Simulation summary

At the r²SCAN+rVV10 level, HfZrPtS6 [Cm] (on the lattice of HfZrPtSe6) shows a ⟨dNN⟩ of 2.490 angstrom and a mean distance d_avg of the 3 nearest atoms from the S site of 2.533 angstrom.
According to HSE06+D3, γ′-GaSe (-4.5% biaxial strain parallel to (0001), zero out-of-plane strain) has a ⟨dNN⟩ of 2.413 angstrom, a min. Ga–1NN distance of 2.413 angstrom and a longest Ga–X distance (X = first-shell neighbor) of 2.433 angstrom.
According to r²SCAN+D3(BJ), TiPtSSe3 [Pm] (+1.5% biaxial strain parallel to (100), zero out-of-plane strain) has a ⟨dNN⟩ of 2.432 angstrom, a min. Ti–1NN distance of 2.301 angstrom and a longest Ti–X distance (X = first-shell neighbor) of 2.686 angstrom.
At the r²SCAN level, AuIn3Sb2Te2 [P-4m2] (on the lattice of AgIn3Sb2Te2) shows a ⟨dNN⟩ of 2.806 angstrom and a mean distance d_avg of the 4 nearest atoms from the Au site of 2.754 angstrom.
At the r²SCAN level, Ti3Pd5 [P4/mmm] (+3% biaxial strain parallel to (001), zero out-of-plane strain) shows a ⟨dNN⟩ of 2.711 angstrom, a min. Pd–1NN distance of 2.665 angstrom and a longest Pd–X distance (X = first-shell neighbor) of 3.374 angstrom.
At the r²SCAN level, Ag2HgGeS2Te2 [C2] (uniaxially strained by -4.5% along [010], zero transverse strain) shows a ⟨dNN⟩ of 2.438 angstrom, a min. Te–1NN distance of 2.596 angstrom and a longest Te–X distance (X = first-shell neighbor) of 2.846 angstrom.
According to r²SCAN, Hf4GaPb [I422] (keeping the Hf4AlPb lattice) has a ⟨dNN⟩ of 2.855 angstrom and a mean distance d_avg of the 10 nearest atoms from the Ga site of 2.908 angstrom.
At the PBEsol level, Ge2SSeTe2 [C2] (keeping the Sn2SSeTe2 lattice) shows a ⟨dNN⟩ of 2.450 angstrom and a mean distance d_avg of the 4 nearest atoms from the Ge site of 2.543 angstrom.
At the HSE06 level, In2SnS5 [P1] (keeping the In2SnSe5 lattice) shows a ⟨dNN⟩ of 2.409 angstrom and an average distance from the S site to its first coordination shell of 2.488 angstrom.
According to r²SCAN, MoGeSi [F222] (keeping the TiGeSi lattice) has a ⟨dNN⟩ of 2.578 angstrom and a mean distance d_avg of the 10 nearest atoms from the Mo site of 2.727 angstrom.
At the r²SCAN level, KSc2NbO6 [R3] (keeping the KLu2NbO6 lattice) shows a ⟨dNN⟩ of 2.069 angstrom and a mean distance d_avg of the 6 nearest atoms from the Sc site of 2.215 angstrom.
According to HSE06, beta-Si3N4 [P6_3/m] (+2.25% shear deformation between [0001] and [11-20]) has a ⟨dNN⟩ of 1.730 angstrom, a min. Si–1NN distance of 1.728 angstrom and a longest Si–X distance (X = first-shell neighbor) of 1.737 angstrom.
According to HSE06, LaCuOSe [P4/nmm] (on the lattice of LaCuOTe) has a ⟨dNN⟩ of 2.510 angstrom and a mean distance d_avg of the 4 nearest atoms from the Se site of 2.606 angstrom.
At the r²SCAN level, CrB [Cmcm] (+3.6% shear strain between [100] and [010]) shows a ⟨dNN⟩ of 1.953 angstrom, a min. Cr–1NN distance of 2.135 angstrom and a longest Cr–X distance (X = first-shell neighbor) of 2.259 angstrom.
According to r²SCAN, ZrWN [Imma] (on the lattice of TiWN) has a ⟨dNN⟩ of 2.114 angstrom and a mean distance d_avg of the 3 nearest atoms from the Zr site of 2.128 angstrom.
According to r²SCAN, Ag2HgBr2I2 [P1] (+1.5% biaxial strain parallel to (010), zero out-of-plane strain) has a ⟨dNN⟩ of 2.734 angstrom, a min. Ag–1NN distance of 2.707 angstrom and a longest Ag–X distance (X = first-shell neighbor) of 2.850 angstrom.